Calculated properties

CdGaAlS4 (space group #82) | HSEsol | calculated minimum vertical gap between the valence and conduction bands 3.21 eV | D_calc 3.65 g cm⁻³